Calculated properties

Crystal  Symmetry  Functional  Bulk modulus [GPa]
trigonal Cs2F6Se  P-3m1  r2SCAN meta-GGA  24
V4MnSi3  I4/mcm  r2SCAN meta-GGA  188
triclinic C12H16F6N2O4V2  P-1  r²SCAN+rVV10  32
monoclinic MoO7P2  P2_1/c  r²SCAN+U  83